With transition-state theory on optB88-vdW//r2SCAN+rVV10 (no better than guessing on published processes), we obtain for the initial uptake of HfCl4 after the inhibitor N,N-dimethylaniline (100 Pa; a layer with a one-molecule gap in each cell wherever it stays) on clean Ru(0001) vs. amorphous HfO<sub>2</sub> with 6.7 OH/nm² (at 10 Pa precursor) (remark: r2SCAN+rVV10 missed its lab check on sticking probabilities; first steps on ideal surfaces, not a film's selectivity; one patch of a glass that a learned potential made; this approach missed its lab check on selectivity; uptake on HfO2 may be too high; uptake on Ru(0001) may be too high) a log10 of the Ru(0001)/HfO<sub>2</sub> uptake rate ratio at 150 °C of 0.0, a log10 of the Ru(0001)/HfO<sub>2</sub> uptake rate ratio at 250 °C of 0.0 and a log10 of the Ru(0001)/HfO<sub>2</sub> uptake rate ratio at 350 °C of 0.0.